formula & functional & remark & bond dissociation energy at 0 K [eV] \\
\hline
cleavage of the RuF–Cl bond in gas-phase RuFCl & r2SCAN-D4//ωB97X-D3(BJ) & not checked against measurements & 4.50 \\
gas-phase dissociation SiH2Ph → SiHPh + H & ωB97M-V//ωB97X-D3(BJ) & not checked against measurements & 2.67 \\
gas-phase dissociation ZrMeF2 → ZrMeF + F & CCSD(T)//ωB97X-D3(BJ) & not checked against measurements; a ground state's spin is unsure & 7.03 \\
cleavage of the LaCl$_2$(PH$_3$)–Cl bond in gas-phase LaCl$_3$(PH$_3$) & CCSD(T)//ωB97X-D3(BJ) & not checked against measurements & 5.48 \\
gas-phase dissociation SbMe2(iPr) → SbMe(iPr) + CH3 & PBE0-D3(BJ)//ωB97X-D3(BJ) & not checked against measurements & 2.48 \\
gas-phase dissociation Ru(CO)2(PMe3) → Ru(CO)2 + PMe3 & ωB97M-V//ωB97X-D3(BJ) & not checked against measurements & 1.83 \\
gas-phase dissociation Ti(NMe2)4 → Ti(NMe2)3 + NMe2 & ωB97M-V//ωB97X-D3(BJ) & not checked against measurements & 3.25 \\
cleavage of the RuBr$_2$(CO)–CO bond in gas-phase RuBr$_2$(CO)$_2$ & B2GP-PLYP-D3(BJ)//ωB97X-D3(BJ) & not checked against measurements & 1.95 \\
gas-phase dissociation GeEtCl2 → GeCl2 + C2H5 & PBE0-D3(BJ)//ωB97X-D3(BJ) & not checked against measurements & 1.20 \\
cleavage of the PCl$_2$–SH bond in gas-phase PCl$_2$(SH) & CCSD(T)//ωB97X-D3(BJ) & not checked against measurements & 2.61 \\
cleavage of the GeBrI$_2$–Br bond in gas-phase GeBr$_2$I$_2$ & B2GP-PLYP-D3(BJ)//ωB97X-D3(BJ) & not checked against measurements & 2.97 \\
cleavage of the WF$_4$–F bond in gas-phase WF$_5$ & r2SCAN-D4//ωB97X-D3(BJ) & not checked against measurements & 4.88 \\